Calculated properties

crystal & space group & system & functional & result & experiment \\
\hline
intermetallic AgCuNiSn & F-43m, No. 216 & (110) facet, 8.9 Å film & PBE & ⟨d_NN⟩ 2.633 angstrom; vertical distance between the film's topmost and bottommost nuclei 7.486 angstrom; shortest nearest-neighbor distance 2.577 angstrom & - \\
palladium arsenide (Pd2As) & P31m, No. 157 & neutral point defect V_Pd (11-fold site), 27-atom cell & r²SCAN & average outward relaxation of the first-neighbor shell around the defect 0.007 angstrom; max. displacement of host atoms 0.092 angstrom & - \\
ordered In1.5Ga0.5O3 & R3, No. 146 & point defect Zr_In (site 3 of 3), 1 in 12 & MACE-MPA-0 (machine-learned potential) & substitution energy E_sub -4.50 eV & - \\
SiO2 & Cc, No. 9 & (010) facet, 13.1 Å film & r²SCAN & VBM depth below vacuum 6.62 eV & SiO2 (amorphous): ionisation energy 9.4 eV \\